Computed values

| Crystal | Symmetry | Theory | Ratio of absorption cross-section to particle volume for a small sphere suspended in water at wavelengths of 400 to 700 nm [μm²/μm³] | Ratio of absorption cross-section to particle volume for a small sphere suspended in water at wavelengths of 700 to 1350 nm [μm²/μm³] |
|---|---|---|---|---|
| V6C2N | #164 | r²SCAN | 11 | 4.0 |